DFT results

Q: What does PET-OMAD-S (machine-learned potential) give for Al3InN4 (space group P3m1) (pressure: 16 GPa)?
A: The average κ_L at room temperature is 92.96 W/mK, the in-plane (⊥ c) lattice thermal conductivity at room temperature is 125.6 W/mK, the phonon thermal conductivity along the c-axis at room temperature is 27.77 W/mK and the lattice thermal conductivity (κ_xx + κ_yy + κ_zz)/3 at room temperature with one isotope per element is 93.34 W/mK.

Task: estimate the PET-MAD-S 1.6 (machine-learned potential) result for Al2GaN3 (space group Immm) (-2.4% uniaxial strain parallel to [010]).
Answer: average κ_L at room temperature 21.43 W/mK and lattice thermal conductivity (κ_xx + κ_yy + κ_zz)/3 at room temperature with one isotope per element 21.62 W/mK

Task: estimate the PBEsol result for Zn3Hg3Mg2S8 (space group P3m1) (remark: doubtful).
Answer: average κ_L at room temperature 2.122 W/mK, phonon thermal conductivity along the c-axis at room temperature 0.903 W/mK and lattice thermal conductivity (κ_xx + κ_yy + κ_zz)/3 at room temperature with one isotope per element 2.164 W/mK

Task: estimate the r2SCAN result for Li2NaRbS2 (space group P4mm).
Answer: average κ_L at room temperature 2.071 W/mK, in-plane (⊥ c) lattice thermal conductivity at room temperature 2.491 W/mK, phonon thermal conductivity along the c-axis at room temperature 1.230 W/mK and lattice thermal conductivity (κ_xx + κ_yy + κ_zz)/3 at room temperature with one isotope per element 2.084 W/mK

Q: What does r2SCAN give for zinc-blende indium(III) antimonide?
A: The average κ_L at room temperature is 16.08 W/mK and the lattice thermal conductivity (κ_xx + κ_yy + κ_zz)/3 at room temperature with one isotope per element is 16.19 W/mK.
As measured, InSb (F-43m) has a thermal conductivity of 0.17 W/(cm K) (273 K).

Q: What does PET-MAD-S 1.6 (machine-learned potential) give for Sc2VPO8 (space group I-4m2)?
A: The average κ_L at room temperature is 6.367 W/mK, the in-plane (⊥ c) lattice thermal conductivity at room temperature is 5.673 W/mK, the phonon thermal conductivity along the c-axis at room temperature is 7.754 W/mK and the lattice thermal conductivity (κ_xx + κ_yy + κ_zz)/3 at room temperature with one isotope per element is 6.375 W/mK.

Q: What does PET-OMat-S (machine-learned potential) give for ScInGa2N4 (space group C2/m)?
A: The average κ_L at room temperature is 4.736 W/mK and the lattice thermal conductivity (κ_xx + κ_yy + κ_zz)/3 at room temperature with one isotope per element is 4.743 W/mK.

Q: What does PBEsol give for w-boron nitride?
A: The average κ_L at room temperature is 714.1 W/mK, the in-plane (⊥ c) lattice thermal conductivity at room temperature is 728.4 W/mK, the phonon thermal conductivity along the c-axis at room temperature is 685.5 W/mK and the lattice thermal conductivity (κ_xx + κ_yy + κ_zz)/3 at room temperature with one isotope per element is 1331 W/mK.
Experiment gives BN (cubic, F-43m) a thermal conductivity of 748 W/(m K) (300 K). Experiment gives BN (hexagonal (α-BN), P63/mmc) a thermal conductivity of 2.9 W/(m K) (along c). Experiment gives BN (hexagonal, P63/mmc) a thermal conductivity of 400 W/(m K) (in the basal plane).

Q: What does PET-OMat-S (machine-learned potential) give for SnSi2 (space group I41/amd) ((001) biaxial strain, ε = -1.5%)?
A: The average κ_L at room temperature is 35.47 W/mK, the in-plane (⊥ c) lattice thermal conductivity at room temperature is 40.59 W/mK, the phonon thermal conductivity along the c-axis at room temperature is 25.22 W/mK and the lattice thermal conductivity (κ_xx + κ_yy + κ_zz)/3 at room temperature with one isotope per element is 39.81 W/mK.

Q: What does PET-OMat-S (machine-learned potential) give for Ga2ZnGeN4 (space group Pmm2)?
A: The average κ_L at room temperature is 47.67 W/mK and the lattice thermal conductivity (κ_xx + κ_yy + κ_zz)/3 at room temperature with one isotope per element is 51.35 W/mK.

Q: What does PBEsol give for HgBeS2 (space group R3m) (remark: doubtful: two programs disagree under PBEsol)?
A: The average κ_L at room temperature is 3.197 W/mK, the in-plane (⊥ c) lattice thermal conductivity at room temperature is 3.934 W/mK, the phonon thermal conductivity along the c-axis at room temperature is 1.724 W/mK and the lattice thermal conductivity (κ_xx + κ_yy + κ_zz)/3 at room temperature with one isotope per element is 3.217 W/mK.

Q: What does rVV10 give for MoWTe4 (space group P-6m2) (1 + 1 superlattice)?
A: The average κ_L at room temperature is 13.68 W/mK, the in-plane (⊥ c) lattice thermal conductivity at room temperature is 19.70 W/mK and the lattice thermal conductivity (κ_xx + κ_yy + κ_zz)/3 at room temperature with one isotope per element is 14.28 W/mK.

Task: estimate the r2SCAN result for Mg4SSe3 (space group Pm-3m) (remark: doubtful: the k-mesh, or the interpolation on it, may be too coarse).
Answer: average κ_L at room temperature 8.882 W/mK and lattice thermal conductivity (κ_xx + κ_yy + κ_zz)/3 at room temperature with one isotope per element 9.002 W/mK

Task: estimate the r2SCAN result for SnTiO4 (space group I-4m2) (remark: doubtful: two programs disagree under PBEsol).
Answer: average κ_L at room temperature 11.00 W/mK, in-plane (⊥ c) lattice thermal conductivity at room temperature 13.41 W/mK, phonon thermal conductivity along the c-axis at room temperature 6.178 W/mK and lattice thermal conductivity (κ_xx + κ_yy + κ_zz)/3 at room temperature with one isotope per element 11.09 W/mK

Q: What does r2SCAN give for CsAlSi (space group P-6m2) (remark: doubtful: two programs disagree under PBEsol)?
A: The average κ_L at room temperature is 10.37 W/mK, the in-plane (⊥ c) lattice thermal conductivity at room temperature is 13.99 W/mK, the phonon thermal conductivity along the c-axis at room temperature is 3.127 W/mK and the lattice thermal conductivity (κ_xx + κ_yy + κ_zz)/3 at room temperature with one isotope per element is 10.47 W/mK.

Task: estimate the r2SCAN result for wurtzite ZnS (space group P63mc) (at 6 GPa).
Answer: average κ_L at room temperature 44.04 W/mK, in-plane (⊥ c) lattice thermal conductivity at room temperature 43.98 W/mK, phonon thermal conductivity along the c-axis at room temperature 44.17 W/mK and lattice thermal conductivity (κ_xx + κ_yy + κ_zz)/3 at room temperature with one isotope per element 51.92 W/mK
Measurements on ZnS (F-43m) at ambient pressure find a thermal conductivity of 27 W/(m K) (m-ZnS grade). Measurements on ZnS (sphalerite, F-43m) at ambient pressure find a thermal conductivity of 26.6 W/(m K). Measurements on ZnS (wurtzite, P63mc) at ambient pressure find a thermal conductivity of 27 W/(m K) (in the basal plane).